{"compound": "bismuth aluminum oxide BiAlO3", "space_group": "Pmm2", "method": "DFT-PBE", "longest O bond length in the first coordination shell [Å]": 2.215}
{"compound": "tungsten ruthenium oxide WRuO4", "space_group": "Cmmm", "system": "-1% biaxial strain in the (010) plane", "method": "DFT-PBE", "longest O bond length in the first coordination shell [Å]": 2.027, "lattice strain Δd/d_0 of the (010) planes [%]": 0.400}
{"compound": "hafnium zirconium titanium oxide Hf2ZrTiO8", "space_group": "Pmm2", "system": "at 1.5 GPa", "method": "DFT-PBEsol", "longest O bond length in the first coordination shell [Å]": 2.582, "volume strain ε_V [%]": -0.836}
{"compound": "θ-aluminum oxide", "space_group": "C2/m", "system": "at 7.5 GPa", "method": "DFT-PBEsol", "longest O bond length in the first coordination shell [Å]": 1.974, "volume strain ε_V [%]": -3.658}
{"compound": "M'-yttrium tantalate", "space_group": "P2/c", "system": "+1.6% uniaxial strain along [100]", "method": "DFT-PBE", "longest O bond length in the first coordination shell [Å]": 2.007, "strain averaged over the two transverse directions [%]": -0.523}
{"compound": "Ga2Al2GeO8", "space_group": "C2/m", "system": "+1.2% uniaxial strain along [001]", "method": "DFT-PBE", "longest O bond length in the first coordination shell [Å]": 1.968, "strain averaged over the two transverse directions [%]": -0.340}
{"compound": "orthorhombic tridymite (silica)", "space_group": "C222_1", "method": "DFT-PBEsol", "longest O bond length in the first coordination shell [Å]": 1.621}
{"compound": "SnO", "space_group": "Pmn21", "system": "-2.4% biaxial strain in the (010) plane", "method": "rVV10", "longest O bond length in the first coordination shell [Å]": 2.183, "lattice strain Δd/d_0 of the (010) planes [%]": 1.196}
{"compound": "GeSi3O8", "space_group": "C2", "system": "-2% uniaxial strain along [001]", "method": "DFT-PBEsol", "longest O bond length in the first coordination shell [Å]": 1.743, "strain averaged over the two transverse directions [%]": -0.097}
{"compound": "InGaAl2O6", "space_group": "Cm", "system": "+0.5% uniaxial strain along [100]", "method": "DFT-PBE", "longest O bond length in the first coordination shell [Å]": 1.979, "strain averaged over the two transverse directions [%]": -0.166}
{"compound": "magnesium zinc oxide Mg3Zn5O8", "space_group": "Pm", "system": "+2% uniaxial strain along [001]", "method": "DFT (LDA)", "longest O bond length in the first coordination shell [Å]": 1.975, "strain averaged over the two transverse directions [%]": -0.724}
{"compound": "MoCrO4", "space_group": "Cmm2", "method": "DFT-PBE", "longest O bond length in the first coordination shell [Å]": 2.009}
{"compound": "aluminium oxychloride (AlOCl)", "space_group": "Pmmn", "system": "+2% uniaxial strain along [100]", "method": "PBE+D3(BJ)", "longest O bond length in the first coordination shell [Å]": 2.019, "strain averaged over the two transverse directions [%]": -0.486}
{"compound": "tungsten titanium oxide WTiO4", "space_group": "Cmmm", "system": "+1% biaxial strain in the (010) plane", "method": "DFT-PBE", "longest O bond length in the first coordination shell [Å]": 2.031, "lattice strain Δd/d_0 of the (010) planes [%]": -0.429}
{"compound": "barium titanium platinum oxide Ba4Ti2PtO10", "space_group": "Cmce", "system": "+3% uniaxial strain along [010]", "method": "DFT-PBEsol", "longest O bond length in the first coordination shell [Å]": 2.034, "strain averaged over the two transverse directions [%]": -0.920}
{"compound": "hafnium tungsten titanium oxide HfWTi2O8", "space_group": "Cmmm", "method": "DFT (r2SCAN)", "longest O bond length in the first coordination shell [Å]": 2.091}
{"compound": "magnesium zinc oxide MgZnO2", "space_group": "Cm", "system": "-3% biaxial strain in the (001) plane", "method": "DFT-PBEsol", "longest O bond length in the first coordination shell [Å]": 1.981, "lattice strain Δd/d_0 of the (001) planes [%]": 3.151}
{"compound": "indium gallium oxide InGaO3", "space_group": "R32", "system": "-2.25% biaxial strain in the (10-10) plane", "method": "DFT-PBE", "remark": "doubtful", "longest O bond length in the first coordination shell [Å]": 2.116}
{"compound": "novgorodovaite (CaCH2O3Cl)", "system": "+1% biaxial strain in the (001) plane", "method": "DFT-PBEsol", "longest O bond length in the first coordination shell [Å]": 1.266, "lattice strain Δd/d_0 of the (001) planes [%]": -0.768}
{"compound": "orthorhombic lanthanum scandate", "method": "DFT-PBEsol", "longest O bond length in the first coordination shell [Å]": 2.504}
{"compound": "Mg7ZnO8", "space_group": "P2/m", "system": "-3% biaxial strain in the (010) plane", "method": "DFT-PBE", "longest O bond length in the first coordination shell [Å]": 2.148, "lattice strain Δd/d_0 of the (010) planes [%]": 1.564}
{"compound": "ScTaO4", "space_group": "Cmc21", "system": "+0.8% biaxial strain in the (100) plane", "method": "DFT-PBE", "longest O bond length in the first coordination shell [Å]": 2.251, "lattice strain Δd/d_0 of the (100) planes [%]": -0.518}
{"compound": "GeHfO3", "space_group": "Amm2", "method": "DFT-PBE", "longest O bond length in the first coordination shell [Å]": 2.075}
{"compound": "TiVO4", "space_group": "P21/m", "system": "-1% uniaxial strain along [010]", "method": "DFT-PBEsol", "longest O bond length in the first coordination shell [Å]": 1.987, "strain averaged over the two transverse directions [%]": 0.177}
{"compound": "magnesium tin oxide MgSnO2", "space_group": "Imma", "method": "PBE+D3(BJ)", "longest O bond length in the first coordination shell [Å]": 2.222}
{"compound": "CsGaOSe", "space_group": "Pmm2", "system": "at 2 GPa", "method": "DFT-PBEsol", "longest O bond length in the first coordination shell [Å]": 1.940, "volume strain ε_V [%]": -4.347}
{"compound": "güggenite (MgCu2O3)", "method": "DFT-PBEsol", "longest O bond length in the first coordination shell [Å]": 2.158}
{"compound": "CaSrTi2O6", "space_group": "Pmm2", "method": "DFT-PBE", "longest O bond length in the first coordination shell [Å]": 1.969}
{"compound": "La2TaSbO8", "space_group": "Cm", "system": "+1% biaxial strain in the (010) plane", "method": "DFT-PBEsol", "longest O bond length in the first coordination shell [Å]": 2.103, "lattice strain Δd/d_0 of the (010) planes [%]": -0.495}
{"compound": "Zr3N2O3", "space_group": "Cmc2_1", "method": "DFT-PBEsol", "longest O bond length in the first coordination shell [Å]": 2.340}
{"compound": "gallium aluminum oxide GaAlO3", "space_group": "Cm", "system": "+0.75% biaxial strain in the (001) plane", "method": "DFT-PBEsol", "longest O bond length in the first coordination shell [Å]": 2.059, "lattice strain Δd/d_0 of the (001) planes [%]": -0.434}
{"compound": "barium calcium zirconium oxide BaCaZr2O6", "space_group": "Imm2", "method": "DFT-PBE", "longest O bond length in the first coordination shell [Å]": 2.145}